KSnSb in No. 186, temperature: 300 | Boltzmann equation in r2SCAN+rVV10 | isotropic average of the lattice thermal conductivity tensor at 300 K (Boltzmann transport, r2SCAN meta-GGA) 2.49 W m-1 K-1 | lowest directional κ_L at 300 K (r2SCAN, phonon BTE) 1.65 W m-1 K-1 | lattice thermal conductivity anisotropy ratio κ_max/κ_min at 300 K (BTE, r2SCAN) 1.77 | mean phonon Γ/ω at 300 K (r2SCAN BTE) 2.18 % | wave-like tunneling fraction of the lattice thermal conductivity at 300 K from the Boltzmann transport equation with r2SCAN 2.83 %